- InGaZnO4 in a low-density amorphous state at 4.75 g/cm³, O atom (of a hydroxyl; neighbours Ga at 1.87 Å (which has 4 O), In at 2.21 Å (6 O); H at 0.964 Å; 0.96 Å from the defect) at interstitial H (charge +1; as a hydroxyl; nearest metals Ga at 2.4 Å, In at 2.7 Å, Ga at 3.3 Å, Zn at 3.5 Å and Ga at 3.7 Å): HSE06 on r2SCAN geometries (remark: such values missed their lab check; a learned potential made the glass; the sign means little, as η is near 1) ¹⁷O C_Q 7.61 MHz, EFG tensor asymmetry 0.88